First-principles data

orthorhombic GePdS (Pca2_1), +1.5% biaxial strain in (010), no Poisson relaxation / mBJ / 50th-percentile optical transition energy 2.270 eV
monoclinic InNbO8P2 (C2/m) / r²SCAN / 50th-percentile optical transition energy 6.568 eV
cubic Li3N (trilithium nitride) (Pm-3m) / WC / 50th-percentile optical transition energy 3.278 eV
rhombohedral Hf2PtS6 (R-3), pressurized to 2 GPa / rev-vdW-DF2 / 50th-percentile optical transition energy 3.044 eV